Calculated properties

| compound | case | functional | remark | areal density of contacts from the film's Ga to the electrode's Co [per nm²] | shortest length of contacts from the film's Ga to the electrode's Co [Å] | mean length of contacts from the film's Ga to the electrode's Co [Å] |
|---|---|---|---|---|---|---|
| wurtzite GaN(0001) capacitor with Co(0001) electrodes under short-circuit boundary conditions | 8 cation planes thick, hcp Co strained to fit the film, abrupt single-domain model, at the interface that the polarization points toward | r2SCAN+rVV10 | not checked against measurements; an electrode reconstructed | 34.2 | 2.48 | 2.74 |